First-principles data

| Formula | Symmetry | Case | Method | Remark | Result | observed |
|---|---|---|---|---|---|---|
| Sr2Au | Fm-3m | - | MS-B86bl | doubtful: it includes the strain energy of another functional's geometry | E_form -0.46 eV per atom | - |
| PdTeSe | P-3m1, #164 | 2:2 superlattice | r2SCAN+D3(BJ)+SOC | - | mean atomic volume 22.2 Å³/atom | - |
| ordered VSi0.5Ge0.5O2 | R-3m, #166 | 1:1 superlattice | r2SCAN | - | mean atomic volume 10.5 Å³/atom | - |
| La2CoNiCu2Si4 | P21/m, #11 | 2:2 superlattice | r2SCAN | - | average distance from Ni to its 5 nearest neighbors 2.372 Å; average distance from Co to its 5 nearest neighbors 2.341 Å | - |
| TaMoCr2C2 | Pm, #6 | - | HSE06 | - | mean atomic volume 11.2 Å³/atom | - |
| sodium metasilicate (Na2SiO3) | Cmc21, #36 | - | HSE06 | doubtful | direction-averaged hole mass mh (harmonic mean) 3.100 m₀ | - |
| chalcopyrite zinc tin arsenide | - | - | SCAN | doubtful: it includes the strain energy of another functional's geometry | E_form -0.20 eV per atom | formation enthalpy = -58.6 kJ/mol |
| BaAg2Ge2 | I4/mmm, #139 | - | PBEsol | - | density of electronic states g(E) within roughly 0.4 eV on either side of the Fermi level 0.366 states/eV per atom | - |
| Y4PTeSe2 | P2/m, #10 | - | r2SCAN | - | theoretical density 5.558 g/cc; mean nearest-neighbour distance 2.855 Å; lattice constant a 7.106 Å; b-axis length 4.108 Å; c 7.284 Å; conventional unit cell angle β 109.2 degrees | - |
| TiNb2 | Cmcm, #63 | - | PBEsol | - | theoretical bandgap 0.00 eV | - |
| MnCoN2 | P-4m2, #115 | 1:1 superlattice | PBEsol | - | density of electronic states g(E) within roughly 0.4 eV on either side of the Fermi level 0.787 states/eV per atom | - |
| TaWAs2 | Pmc21, #26 | 1:1 superlattice | r2SCAN | - | E_form -0.30 eV per atom | - |